DFT results

- clean (100) surface of silicon with p(2×2) ordering of buckled dimers, surface Si atom (bonded to 3 Si, and to S of the adsorbate; 0.5 Å below the adsorbate-free surface's top heavy atom) beside intact adsorbed EtSH, adsorption density 0.85 nm⁻²: r2SCAN ΔSCF on r2SCAN+rVV10 geometries (remark: its lab check passed, but had no case like this; at best metastable, as a reacted form is lower) Si 2p3/2 XPS binding energy referred to the vacuum level of the surface before adsorption and calibrated to a single measured peak 104.86 eV, Si 2p3/2 binding energy shift relative to the substrate peak 0.61 eV, Si 2p3/2 core-level shift excluding final-state screening, relative to the same line of the substrate 0.54 eV, screening component of the substrate-referenced silicon 2p3/2 binding-energy shift 0.07 eV
- bare NiSi(010), in the setting Pnma, whose b is the shortest axis, Si atom (bonded to 3 H, and to 2 Ni of the surface; one of 2 alike) of intact adsorbed Si2H6, coverage 0.89 per nm²: PBEsol ΔSCF on r2SCAN+rVV10 geometries (remark: its lab check passed, but had no case like this; the thin slab distorts; the surface is metastable, as it has a lower form; at best metastable, as a reacted form is lower) BE(Si 2p3/2) relative to the Fermi edge with single-line experimental calibration 99.93 eV, Si 2p3/2 binding energy shift relative to the substrate peak 0.17 eV
- dehydrated a-SiO2 (strained, exposed Si sites, 1.4 free OH nm⁻²), surface Si atom (bonded to 3 O, and to N of the adsorbate; 1.5 Å below the adsorbate-free surface's top heavy atom) beside reacted Zr(NEtMe)4 (split into C9H24N3Zr (on O and Si) and C3H8N (on Si)), adsorption density 0.69 nm⁻²: PBEsol ΔSCF on r2SCAN+rVV10 geometries (remark: its lab check passed, but had no case like this; one small patch, and a learned potential made the glass; the surface is metastable, as it has a lower form; other products may be lower) Si 2p3/2 XPS binding energy referred to the vacuum level of the surface before adsorption and calibrated to a single measured peak 108.53 eV, Si 2p3/2 binding energy shift relative to the substrate peak -0.04 eV